Simulation summary

- rhombohedral BiGe2NaO6 (R3): hybrid DFT (HSE06) theoretical least direct gap 3.37 eV
- orthorhombic LaNO2Tc (Pnma): DFT (r2SCAN) density 7.49 g/cm³, energy above competing phases 125 meV/atom, cohesive energy 6.18 eV/atom